Computed values

2H-SiC in P63mc was studied in GFN1-xTB (tight binding), where its relative energy vs. the P3m1 polymorph equals 22.94 meV/atom.